Simulation summary

We ran HISS on substitutional La on the Zr site in m-zirconium dioxide (net spin 1 μB at charge 0 and 0 μB at charge -1) (remark: the same atoms are lower as another defect; such values missed their lab check) and found that its vertical emission energy if radiative (electron capture at charge 0) is 3.19 eV.

We ran B2GP-PLYP-D3(BJ)//ωB97X-D3(BJ) on the gas-phase dissociative ionization e⁻ + AsH(OiPr)2 → As(OiPr)2 + H⁺ + 2 e⁻ (remark: not checked against measurements) and found that its thermochemical threshold energy at 0 K is 16.39 eV.

We ran LAK on r2SCAN geometries on a Ga atom (neighbours O at 1.83, 1.83, 1.85 and 1.93 Å; nearest metal Ga at 3.01 Å; 2.48 Å from the defect) at interstitial H (charge +1; as a hydroxyl; nearest metals Ga at 2.4 Å, Ga at 2.5 Å, Zn at 2.8 Å, In at 3.4 Å and Zn at 3.5 Å) in amorphous 1:3:6 indium-gallium-zinc oxide (remark: such values missed their lab check; a learned potential made the glass) and found that its quadrupole coupling C_Q of ⁷¹Ga is 19.2 MHz and its field-gradient asymmetry η is 0.55.

When a free-standing 1.3 nm thick (0001) film of TaN in P-6m2 (9 atomic layers, both faces Ta-terminated, with 6.7 N atoms/nm² adsorbed in an ordered layer on the top face, 300 K, current along [11-20]) is calculated with DFT-r2SCAN (remark: not checked against measurements; a slightly lower magnetic state may exist), the ballistic conductance per width is 7.41 G₀/nm, the ballistic conductance per cross-sectional area is 0.442 ×10¹⁵ S/m², the ratio to the bulk's ballistic conductance per area is 12.4 and the ratio to the bulk's conductivity (at the same constant relaxation time) is 10.8.

When substitutional Y on the Al site next to a vacancy on the Al sublattice in wurtzite aluminum nitride in P6₃mc (charge -2, spin 1/2, about Cs symmetry, nucleus: Y with 4 N at 2.17 to 2.26 Å, part of the defect, 4.51 Å from the atom with the most spin) is calculated with DFT-HSE06 (remark: the isotropic part lacks core polarization), the isotropic ⁸⁹Y hyperfine coupling a is 0.38 MHz and the axial ⁸⁹Y hyperfine coupling b (A∥ = a + 2b) is -0.39 MHz.

When gaseous LaCl3(PMe3)⁻ (doublet, anion of: trichloro(trimethylphosphine)lanthanum) is calculated with ωB97X-D3(BJ), the zero-point energy is 3.192 eV.

When the reaction Br(g) → Br(surface) on Br adsorbed on clean Ru(101̄0), coverage 1.1 nm⁻² (0.92 nm² cell) is calculated with rev-vdW-DF2//r2SCAN+rVV10 (remark: r2SCAN+rVV10 missed its lab check; r2SCAN+rVV10's magnetism here may be an artefact), the mean reaction energy (from zero up to this coverage) is -3.74 eV.

When Hf on Al's site next to a vacancy of Al in alpha-Al2O3 in R-3c (charge -1, spin 1/2, about C1 symmetry) is calculated with DD-PBE0 on HSE06 geometries, the net spin on all the Al atoms is -0.02 electrons, the net spin on all the Hf atoms is 0.00 electrons and the net spin on all the O atoms is 1.02 electrons.

When an O atom (bonded to 3 Ga at 1.84 to 2.02 Å) in amorphous 1:4:1 indium-gallium-zinc oxide (defect-free, quenched sample 3) is calculated with r2SCAN with semicore states (remark: such values missed their lab check; a learned potential made the glass), the quadrupole coupling C_Q of ¹⁷O is 6.26 MHz.

We ran HSE06 at r2SCAN's lattice on substitutional N on the O site next to substitutional Na on the Zn site in wurtzite zinc(II) oxide (charge +4, C1 symmetry, local vibrational mode: the highest of 5 found about its light atoms, mainly a stretch of O-N) (remark: its lab check passed, but had no case like this; further local modes may be missing) and found that its harmonic wavenumber is 1474 cm-1.

When a surface Zn atom (bonded to 4 O; 2.6 Å below the adsorbate-free surface's top heavy atom) beside the adsorbed product of the step O-H* + O-ZrCl3* → (O)2ZrCl2* + HCl (earlier: ZrCl4 binds at O-H and loses Cl as HCl) on amorphous InGaZnO4 with 6.9 OH per nm² (coverage 0.86 per nm²) is calculated with r2SCAN on r2SCAN+rVV10 geometries (remark: one small patch, and a learned potential made the glass; the surface is metastable, as it has a lower form; the product may have lower forms), the Bader charge of Zn (ground state) is 1.31 e and the Bader charge of Zn (with the core hole, counting its charge) is 1.90 e.

We ran RPBE on diffusion of Ge along the Cu(111)–TaN(0001) coincidence boundary, with Ta-terminated WC-type TaN (matched at 4:3 surface cells, rotated by 30°, TaN strained by -0.6% and -0.6%) (remark: the same calculation in r2SCAN missed its lab check; an idealized interface) and found that its energy of the substitutional Ge above the most stable state of Ge there is 0.00 eV, its energy of the pair of substitutional Ge and a vacancy on Cu sites above the most stable state of Ge there is 0.30 eV and its energy of the Ge interstitial or interstitialcy above the most stable state of Ge there is 0.52 eV.